Computed values

Within DFT-r2SCAN, YFeAl2 in Cmcm is found to have a L* of 78, an a* of -1, a CIE b* of 0.00 and a chroma (C*ab) of 1.
Y2CuAuO4 in P-6m2 was studied in DFT-r2SCAN, where its Pugh ratio (K/G) equals 4.06, its longitudinal speed of sound equals 5.06 km s⁻¹, its transverse wave speed cT equals 2.18 km s⁻¹, its average sound velocity equals 2.46 km s⁻¹, its T_Debye equals 291 K and its glass limit of κ_lat equals 0.83 W/mK.
Pt3Cu2 in P-3m1 was studied in DFT-r2SCAN, where its unscreened plasma frequency equals 7.19 eV, its root-mean-square Fermi velocity equals 6.12 ×10⁵ m/s, its λ × ρ0 equals 6.60 ×10⁻¹⁶ Ω m², its lowest Drude plasma frequency equals 5.20 eV, its ħω_p (max) equals 8.01 eV and its resistivity–mean free path product along the best axis equals 5.63 ×10⁻¹⁶ Ω m².
Within DFT-r2SCAN, VFeRuZn in F-43m is found to have a L* of 83, an a* of -2, a CIE b* of 0.00 and a chroma (C*ab) of 2.
Within DFT-r2SCAN, Ni7Pd3 in C2/m is found to have an average Bader charge of Ni of 0.15 e and an average Bader charge of Pd of -0.36 e.
tetragonal ZrOS was studied in DFT-r2SCAN, where its electron effective mass for density of states calculations equals 0.47 mₑ, its CB effective density of states at 300 K equals 8e+18 per cm³, its gap to the next-higher conduction band equals 0.77 eV, its hole effective mass equals 0.59 mₑ, its mdh* equals 1.2 mₑ and its NV (300 K) equals 3.1e+19 per cm³.
Within DFT-r2SCAN, Pd5Pt2Au2 in P-1 is found to have an average Bader charge of Pd of 0.08 e, an average Bader charge of Pt of -0.14 e and an average Bader charge of Au of -0.07 e.
Within DFT-r2SCAN, ordered Ga0.3Al0.7 in C2/m is found to have a rigidity modulus of 21.4 GPa, a Young's modulus of elasticity of 59.0 GPa, a ν of 0.38, a theoretical density of 4.07 g/cc, a bulk modulus under hydrostatic loading of 81.2 GPa and a universal anisotropy index A^U of 0.34.
Within DFT-HSE06, Tl2OsCl6 in I4/mmm is found to have a computed min. direct gap of 1.58 eV.
Y3Au2Ga9 in Immm was studied in DFT-r2SCAN, where its L* equals 82, its a* equals -1, its CIE b* equals 1 and its chroma (C*ab) equals 2.
Within DFT-r2SCAN, LiNbO3 in C2/c is found to have a computed band gap Eg of 4.08 eV. Experimentally, LiNbO3 (phase not stated) has a band gap of 4.19 eV (6 K, indirect, optical absorption).
Within DFT-r2SCAN, AcNbO4 in I41/a is found to have a CBM effective mass of 3.50 mₑ.